Calculated properties

* MoO₂Cl₂* + Si* → MoO₂Cl* + SiCl* on Mo(110): harmonic transition-state theory on RPBE//rev-vdW-DF2 (remark: only an estimate, as no saddle converged) log10 of the forward rate constant in site⁻¹ s⁻¹ at 200 °C and unit coverages -1.8, log10 of the forward rate constant in site⁻¹ s⁻¹ at 300 °C and unit coverages 0.8, log10 of the forward rate constant in site⁻¹ s⁻¹ at 400 °C and unit coverages 2.6, common logarithm of the rate constant of the back reaction in s⁻¹ per site, at 300 °C and unit coverages 0.3
* reaction Ru(C2H5)Cp(CO)* → Ru(C2H5)(Cp)* + CO* on Ru(10-11): harmonic transition-state theory on RPBE//rev-vdW-DF2 (remark: a bond is so stretched that an adsorbate may be little more than its pieces; the barrier may be far too high, as the path may not begin at the reactant's lowest pose; the path may not begin at the reactant's pose) log10 of the forward rate constant in s⁻¹ at 200 °C 5.9, log10 of the forward rate constant in s⁻¹ at 300 °C 7.1, log10 of the forward rate constant in s⁻¹ at 400 °C 7.9
* reaction Rh(Me-amd)* → Rh(CH3NC(CH3)NCH2)* + H* on Rh(111), Me-amd: N,N'-dimethylacetamidinate: harmonic transition-state theory on RPBE//rev-vdW-DF2 log10 of the forward rate constant in s⁻¹ at 200 °C 5.3, log10 of the forward rate constant in s⁻¹ at 300 °C 6.6, log10 of the forward rate constant in s⁻¹ at 400 °C 7.5, common logarithm of the rate constant of the back reaction in s⁻¹ per site, at 300 °C and unit coverages 5.6
* cyclo[C(CH₃)(NCH₃)N(CH₃)SiH]* → SiHC(CH₃)(NCH₃)₂* on Ir(111): harmonic transition-state theory on RPBE//rev-vdW-DF2 (remark: a bond is so stretched that an adsorbate may be little more than its pieces; only an estimate, as no saddle converged; a reactant or product has no intact minimum; further bonds break past the saddle) log10 of the forward rate constant in s⁻¹ at 200 °C -3.4, log10 of the forward rate constant in s⁻¹ at 300 °C -0.8, log10 of the forward rate constant in s⁻¹ at 400 °C 1.0
* SiI₃CH₃* → CH₃* + SiI₃* on Si-terminated C54-TiSi₂(111): harmonic transition-state theory on RPBE//rev-vdW-DF2 (remark: only an estimate, as no saddle converged; the reactant is unbound in this method, so this means little) log10 of the forward rate constant in s⁻¹ at 200 °C -0.7, log10 of the forward rate constant in s⁻¹ at 300 °C 1.9, log10 of the forward rate constant in s⁻¹ at 400 °C 3.6
* the reaction HF* → F* + H* on Mo/N-terminated β-Mo2N(001): harmonic transition-state theory on rev-vdW-DF2 (remark: this method missed its lab check on barriers) log10 of the forward rate constant in s⁻¹ at 200 °C 13.0, log10 of the forward rate constant in s⁻¹ at 300 °C 13.1, log10 of the forward rate constant in s⁻¹ at 400 °C 13.0, common logarithm of the rate constant of the back reaction in s⁻¹ per site, at 300 °C and unit coverages 0.4, log10 of the reaction probability per gas-surface collision at 300 °C 0.0